r²SCAN, for the best-conducting or the mean polarisation gives AuBe2 [Fd-3m] (wavelength: 633, thickness: 10) (remark: above a zero of ε1 at 2.12 eV that is too damped to count) a lowest plasmon excitation energy (polarization-averaged or polarized along the best-conducting direction) of 18.10 eV.
DFT (r2SCAN) predicts that the (20-21) facet of Sc2NS [P63/mmc] has a surface energy of 1.40 J/m².
DFT (r2SCAN) gives the (40-1) surface of Tl2BiSc5Te10 [C2/m] (remark: perhaps lowered by a distortion) a surface energy of 0.34 J/m².
Boltzmann equation in PET-MAD, on a structure that the potential relaxed and DFT didn't gives HfW6O14 [P3] (temperature: 300, grain: 50) a mean phonon thermal conductivity κph at 300 K from the Peierls-Boltzmann equation with a learned interatomic potential of 17.10 W/(m·K), a lattice thermal conductivity along the most conductive direction at 300 K from the Boltzmann transport equation with a machine-learned potential of 17.71 W/(m·K), a κL along the lowest-κ direction at 300 K (MLIP, BTE) of 15.88 W/(m·K), a ratio of maximum to minimum directional lattice thermal conductivity at 300 K from the Boltzmann transport equation with a machine learning interatomic potential of 1.11, an average isotopically pure lattice thermal conductivity at 300 K (BTE, machine-learning potential) of 17.22 W/(m·K) and an average fractional linewidth Γ/ω at T = 300 K from the phonon BTE with an ML potential of 0.74 %.